DFT results

KO<sub>3</sub>Ru (#11) | DFT-PBEsol | volume: 14 Å³ per atom
Br<sub>4</sub>Cl<sub>2</sub>CsLiTe (#5), at 8 GPa | sX-LDA | calculated band gap E<sub>g</sub>: 2.5 eV
Ge<sub>2</sub>HfTaZr<sub>2</sub> (#99) | DFT (LDA) | density of states within about 0.2 eV of the Fermi energy: 0.627 states/eV per atom
HfHgZr<sub>4</sub> (#123), constrained to the HfZr<sub>4</sub>Zn lattice | rMS-RPBEl | density of states within about 0.2 eV of the Fermi energy: 1.240 states/eV per atom